ZrPt5Sb (P4/mmm), Sc substituting for Zr, 1 in 4 by DFT (PBEsol) -> substitution energy -0.3 eV
Sr4LiAg3Te4F4 (I-42m) by r2SCAN meta-GGA -> E_form -2.3 eV atom⁻¹
TaWMo4 (Cmmm) by r2SCAN meta-GGA -> mean density of states in a window of roughly ±0.2 eV centred on EF 0.451 states/eV per atom
LaZnGa3 (I4mm), Ga-site Li (Li_{Ga}) (5-fold site), sublattice concentration 1/15 by WC (remark: doubtful: it includes the strain energy of another functional's geometry) -> substitution energy 0.5 eV
Pt2PdNi3 (P3m1), (11-20) surface plane, d_slab = 4.0 Å by HSE06 hybrid DFT -> mean density of states in a window of roughly ±0.2 eV centred on EF 0.383 states/eV per atom, spin polarization P close to the Fermi level -35.99 %, highest spin moment of any atom 1.402 μB
Ti2Pd2Sn (R-3m) by DFT (PBEsol) -> wavenumber of the lowest-lying optical phonon at the Brillouin zone centre (negative if imaginary) 95.60 cm^-1
Mg4YPt5 (P4/mmm), (110) surface plane, d_slab = 9.4 Å by r2SCAN meta-GGA -> mean density of states in a window of roughly ±0.2 eV centred on EF 0.237 states/eV per atom
W3Si5C8 (Pm), C-site Ge (Ge_{C}) (site 7 of 8), sublattice concentration 1/16 by BEEF-vdW -> mean density of states in a window of roughly ±0.4 eV centred on EF 0.335 states/eV per atom
Rb2ZnAsH (P21/m), (010) surface plane, d_slab = 8.4 Å by HSE06 hybrid DFT -> electron affinity 1.1 eV
rock-salt YN (Fm-3m), Pt substituting for Y, 1 in 16 by HSE06 hybrid DFT (remark: doubtful: it includes the strain energy of another functional's geometry) -> substitution energy 6.7 eV
AgCu2GaS4 (I-42m), S-site P (P_{S}), sublattice concentration 1/16 by DFT (PBEsol) -> substitution energy 1.1 eV
InClBr2 (P1) by r2SCAN+D3(BJ) -> calculated widest gap in the density of states around EF 3.274 eV, calculated occupied-unoccupied gap 3.274 eV
Hf3ZrNi4Au2 (Amm2) by DFT (PBEsol) -> E_form -0.6 eV atom⁻¹
Ba3Mg2 (P4/mmm), (110) surface plane, d_slab = 9.1 Å by r2SCAN meta-GGA -> surface formation energy 0.4 J/m^2
Ga8P3As5 (R3m), neutral As vacancy (site 3 of 5), 48-atom cell by DFT (PBEsol) (remark: doubtful) -> total spin moment ms of the cell 0.375 μB, highest spin moment of any atom 0.032 μB
InGa3V4O16 (C2) by PBEsol+U (remark: doubtful: it includes the strain energy of another functional's geometry) -> mixing energy relative to InVO4 and GaVO4 in the P2/c structure 12.65 meV/atom
Au2Cu13 (P-1), Au-site Li (Li_{Au}), sublattice concentration 1/4 by r2SCAN meta-GGA -> cell length a 5.751 Å, unit-cell edge length b 5.781 Å, cell length c 6.331 Å, mean dopant–neighbour distance over the 12 closest atoms 2.580 Å, ΔV_atom/V_atom -1.664 %
YAgSSe (R-3m), S-site P (P_{S}), sublattice concentration 1/8 by PBEsol0 (remark: doubtful) -> calculated widest gap in the density of states around EF 1.371 eV
ZnGeO3 (Pnma), (001) surface, 5.0 Å film by HSE06 hybrid DFT -> electron affinity 4.3 eV
Ru2CoNi (P-6m2), (11-20) surface plane, d_slab = 5.2 Å by DFT (PBEsol) -> mean density of states in a window of roughly ±0.2 eV centred on EF 1.560 states/eV per atom, spin polarization P close to the Fermi level -7.65 %, highest spin moment of any atom 1.581 μB
Y3Ni2AuIn3 (P31m), neutral O interstitial, 27-atom cell, from the pure elements by DFT (PBEsol) -> formation energy E_f -4.1 eV
zinc silicate (I-42m), (101) surface plane, d_slab = 12.1 Å by BEEF-vdW -> electron affinity 4.6 eV
alpha-CuAlBr4 (P-42c), (101) surface, 5.0 Å film by GAM -> electron affinity 3.1 eV
VIr2TeSe5 (Cm) by DFT (PBEsol) -> E_form -0.4 eV atom⁻¹